Simulation summary

1. Sc2PCl2Br [P2/m]: rev-vdW-DF2 electron effective mass 2.83 m_e
2. strontium aluminum niobate (Sr2AlNbO6) [P4/mmm, tetragonal]: GGA-PBEsol (remark: doubtful) electron effective mass 0.40 m_e
3. ferroelectric orthorhombic zirconia, (001) biaxial strain, ε = +1%: r²SCAN (remark: doubtful) electron effective mass 2.14 m_e
4. Ga5P2As3 [I-4m2], -2.4% biaxial strain in the (001) plane: LDA electron effective mass 0.31 m_e